Calculations on MgSSeZn (P3m1) with r²SCAN yield a hole effective mass (harmonic mean over directions) of 0.455 m₀.
With PBE, we obtain for Pb4SSeTe2 (Pmm2) (-0.8% biaxial strain parallel to (010)) (remark: doubtful) a hole effective mass (harmonic mean over directions) of 0.119 m₀.
With mBJ, we obtain for BiLi6O6Rb (R-3m) (in the unit cell of KLi6BiO6) (remark: doubtful) a hole effective mass (harmonic mean over directions) of 1.587 m₀.
Calculations on FNa2S2Y (Cmmm) with PBEsol (remark: doubtful) yield a hole effective mass (harmonic mean over directions) of 0.980 m₀.
With rev-vdW-DF2, we obtain for S4SiSn2 (P2_1/c) ([010] axis strained uniaxially by +1.5%) a hole effective mass (harmonic mean over directions) of 1.270 m₀, a strain energy E_s of 0.362 meV/atom and a stress along the uniaxial loading direction (positive for tension) of 0.367 GPa.
With PBE, we obtain for rutile F2Zn (+0.8% biaxial strain parallel to (001)) (remark: doubtful) a hole effective mass (harmonic mean over directions) of 1.721 m₀.
With PBEsol, we obtain for BiFeO6Sc2 (R3) a hole effective mass (harmonic mean over directions) of 2.668 m₀ and a maximum spin magnetic moment on a single atom of 3.938 μ_B.
Calculations on lonsdaleite (C) (P6_3/mmc) (at p = 4 GPa) with LDA (VWN) yield a hole effective mass (harmonic mean over directions) of 0.462 m₀. In the lab, C (diamond, Fd-3m) at ambient pressure shows a hole mass of 0.75 m_e (298 K).
With PBE, we obtain for a 2D sheet of CdH4MgO4 (remark: doubtful) a hole effective mass (harmonic mean over directions) of 1.180 m₀.
With PBE+D3(BJ), we obtain for wurtzite GaP (P6_3mc) a hole effective mass (harmonic mean over directions) of 0.258 m₀. As measured, GaP (zincblende, F-43m) has a hole mass of 0.5 m_e (300 K).
With PBE, we obtain for CdF8Sr3 (Pm-3m) a hole effective mass (harmonic mean over directions) of 3.750 m₀, a Hill shear modulus of 26.27 GPa, a modulus of elasticity (Hill average) of 70.12 GPa, an elastic constant C11 of 124.7 GPa and an elastic constant C12 of 43.52 GPa.
With PBEsol, we obtain for Ba2BiVO6 (I4/m) a hole effective mass (harmonic mean over directions) of 0.309 m₀.
With mBJ, we obtain for GeSi2 (Cm) a hole effective mass (harmonic mean over directions) of 0.236 m₀.
With r2SCAN+rVV10, we obtain for AlInS3 (P6_3/mmc) (remark: doubtful) a hole effective mass (harmonic mean over directions) of 0.762 m₀.
With GLLB-SC, we obtain for SeTe3W2 (P-3m1) a hole effective mass (harmonic mean over directions) of 0.644 m₀.
With PBEsol, we obtain for ClCsO3 (Pnma) (+3.6% biaxial strain parallel to (001), zero out-of-plane strain) a hole effective mass (harmonic mean over directions) of 5.115 m₀, a strain energy E_s of 1.946 meV/atom and an average in-plane normal stress (+ tensile, − compressive) of 0.650 GPa.
With vdW-DF-cx, we obtain for Cl8HgK4Zn (Pm) (remark: doubtful) a hole effective mass (harmonic mean over directions) of 1.221 m₀.
Calculations on GaVO4 (Cmmm) with LDA yield a hole effective mass (harmonic mean over directions) of 1.754 m₀.
Calculations on a 2D sheet of Cl3Ga4N3 with LDA yield a hole effective mass (harmonic mean over directions) of 2.082 m₀.
With PBEsol+D3(BJ), we obtain for CuKO6Se (P312) (at p = 12 GPa) (remark: doubtful) a hole effective mass (harmonic mean over directions) of 3.255 m₀.
With rev-vdW-DF2, we obtain for Ge3N8Si3 (P-6) (remark: doubtful) a hole effective mass (harmonic mean over directions) of 4.746 m₀.
Calculations on Cd2S3Se2Zn3 (R3m) (-1.6% biaxial strain parallel to (0001)) with WC yield a hole effective mass (harmonic mean over directions) of 0.339 m₀.
With PBEsol, we obtain for CdPtH6 (R-3) (at 1.5 GPa) (remark: doubtful) a hole effective mass (harmonic mean over directions) of 0.397 m₀.
With r²SCAN, we obtain for Cs2Te3 (Cmc21) (+2.25% shear strain between [100] and [010]) a hole effective mass (harmonic mean over directions) of 1.280 m₀, a strain energy E_s of 0.543 meV/atom and a shear stress of 0.163 GPa.